We ran DFT-r2SCAN on spinel CdAl2O4 in Fd-3m and found that its density-of-states mass of the electrons is 0.34 mₑ, its electron mass in the lightest direction is 0.34 mₑ, its electron mass in the heaviest direction is 0.34 mₑ, its electrons' distance to the next band at their edge is 4.26 eV, its density-of-states mass of the holes is 7.80 mₑ and its hole mass in the lightest direction is 1.54 mₑ.